First-principles data

ordered Hf₀.₅Zr₀.₅O₂ in Pc, F_O-Hᵢ associate, polar orthorhombic phase, Hf and Zr in alternate (001) planes, charge -2, at a 3-fold site of O, C1 symmetry, local vibrational mode: the 3rd highest of 3
functional: RPBE at r²SCAN's lattice
harmonic vibrational frequency (96-site supercell, single k-point): 840 cm⁻¹

gaseous GaO2, name: gallium dioxide
functional: ωB97X-D3(BJ)
harmonic vibrational wavenumber (mode 1 of 4, in increasing order): 182 cm⁻¹
harmonic vibrational wavenumber (mode 2 of 4, in increasing order): 196 cm⁻¹
harmonic vibrational wavenumber (mode 3 of 4, in increasing order): 659 cm⁻¹
harmonic vibrational wavenumber (mode 4 of 4, in increasing order): 975 cm⁻¹

Si(110) with adsorbed H covering the rest of the surface, band of the Si-H stretch of SiH bonded to Ge and two Si (one mode per cell) at the reacting site before the step SiH2Cl2(g) → SiHCl2* + H* (at two bonded surface atoms (bare Ge and bare Ge)), A_cell = 1.3 nm²
functional: DFT-PBEsol
harmonic vibrational wavenumber ν̃: 2061 cm⁻¹

C-type scandium(III) oxide, N_O-Vac_Sc associate, charge +2, C1 symmetry, local vibrational mode: the highest of 3
functional: HSE06 at r²SCAN's lattice
remark: its lab check passed, but had no case like this
ω_harm: 1423 cm⁻¹

β-Si₃N₄(0001) (NH₂: 6.0 nm⁻², NH: 6.0 nm⁻²), gain peak (mostly the symmetric C-H stretch of CH3 bonded to N) in the infrared difference spectrum (after less before, reacting groups only, field normal to the surface, 20 cm-1 line width) of the step N-H* + Hf(NEtMe)4 → N-Hf(NEtMe)3* + HNEtMe, A_cell = 1.5 nm²
functional: r²SCAN+rVV10
remark: such values missed their lab check in r2SCAN+rVV10; the product may have lower forms
harmonic vibrational wavenumber ν̃: 2919 cm⁻¹

alpha-gallium(III) nitride, Vac_Ga-Fᵢ associate, charge -2, Cs symmetry, local vibrational mode: the only one, mainly a stretch of N-F
functional: HSE06 at r²SCAN's lattice
ω_harm: 977 cm⁻¹

hydroxylated monoclinic HfO2(-111), with 2.3 terminal OH and 2.3 bridging OH per nm², band of the torsion of OH bonded to Hf (mixed with the motion of the slab's own bonds; one mode per cell) at the reacting site before the step O-H* + Hf(OMe)4 → O-Hf(OMe)3* + MeOH, 1.3 nm² cell
functional: DFT-PBEsol
remark: such values missed their lab check in r2SCAN+rVV10; less sure, as it couples to atoms that were held
harmonic vibrational wavenumber ν̃: 553 cm⁻¹

dried amorphous SiO2, with strained, exposed Si and 1.4 free OH per nm², loss peak (mostly the O-H stretch of OH bonded to Si) in the infrared difference spectrum (after less before, reacting groups only, field normal to the surface, 20 cm-1 line width) of the step O-H* + SiMe3(NMe2) → O-SiMe3* + HNMe2, 1.5 nm² cell
functional: r²SCAN+rVV10
remark: such values missed their lab check in r2SCAN+rVV10; one small patch, and a learned potential made the glass; the product may have lower forms
harmonic vibrational wavenumber ν̃: 3845 cm⁻¹

4H-carborundum, Cᵢ-Hᵢ associate, 4H polytype, charge -1, C1 symmetry, local vibrational mode: the 2nd highest of 7 found about its light atoms, a bend or wag of H across its bond to C
functional: DFT-r2SCAN
remark: further local modes may be missing
ω_harm: 1465 cm⁻¹
ω_harm (¹²C → ¹³C at the defect's C): 1463 cm⁻¹
wavenumber ν̃ in the harmonic approximation (C-13 replacing one C-12 atom 1.46 Å away from the defect's C): 1462 cm⁻¹

hydroxylated MgO(111), with 13.1 bridging OH per nm², band of the antisymmetric Mo-O stretch of O bonded to Mo (one mode per cell) at the reacting site after the step O-H* + MoO2Cl2 → O-MoO2Cl* + HCl, A_cell = 0.9 nm²
functional: rev-vdW-DF2
remark: such values missed their lab check in r2SCAN+rVV10; the product may have lower forms
harmonic vibrational wavenumber ν̃: 921 cm⁻¹

gaseous WH2F, name: fluorodihydridotungsten
functional: ωB97X-D3(BJ)
harmonic vibrational wavenumber (mode 1 of 6, in increasing order): 262 cm⁻¹
harmonic vibrational wavenumber (mode 2 of 6, in increasing order): 461 cm⁻¹
harmonic vibrational wavenumber (mode 3 of 6, in increasing order): 636 cm⁻¹
harmonic vibrational wavenumber (mode 4 of 6, in increasing order): 710 cm⁻¹
harmonic vibrational wavenumber (mode 5 of 6, in increasing order): 1980 cm⁻¹
harmonic vibrational wavenumber (mode 6 of 6, in increasing order): 1995 cm⁻¹

pristine Ge(001)(2×1), gain peak (mostly the antisymmetric Si-H stretch of SiH3 bonded to Si) in the infrared difference spectrum (after less before, reacting groups only, field normal to the surface, 20 cm-1 line width) of the step Si2H6(g) → Si2H5* + H* (at neighbouring atoms of two dimers in one row (bare Ge and bare Ge)), A_cell = 2.6 nm²
functional: r²SCAN+rVV10
remark: the product may have lower forms
harmonic vibrational wavenumber ν̃: 2218 cm⁻¹

bare Ru(0001), band of the C-H stretch of CH3 bonded to N (the higher in wavenumber of 2 such; 2 modes per cell) at the reacting site before the step NMe2* + H* → HNMe2 (earlier: HNMe2 dissociates at a bond to H), 1.0 nm² cell
functional: DFT-PBEsol
remark: such values missed their lab check in r2SCAN+rVV10
harmonic freq. (intensity-weighted avg.): 2912 cm⁻¹

monoclinic zirconium oxide in P2₁/c, C_O-Hᵢ associate, charge -1, at a 4-fold site of O, C1 symmetry, local vibrational mode: the 2nd highest of 2, a bend or wag of H across its bond to C
functional: HSE06 at r²SCAN's lattice
remark: the structure may be metastable in r2SCAN
ω_harm: 1004 cm⁻¹

a-Al₂O₃ (7.2 F/nm²), band of the Al-F stretch of F bonded to Al (the higher in wavenumber of 2 such; one mode per cell), A_cell = 1.1 nm²
functional: DFT-PBEsol
remark: such values missed their lab check in r2SCAN+rVV10; one small patch, and a learned potential made the glass
harmonic vibrational wavenumber ν̃: 881 cm⁻¹

gaseous TiH2⁺, quartet, rearranged, cation of: titanium dihydride
functional: ωB97X-D3(BJ)
harmonic vibrational wavenumber (mode 1 of 3, in increasing order): 969 cm⁻¹
harmonic vibrational wavenumber (mode 2 of 3, in increasing order): 1231 cm⁻¹
harmonic vibrational wavenumber (mode 3 of 3, in increasing order): 4016 cm⁻¹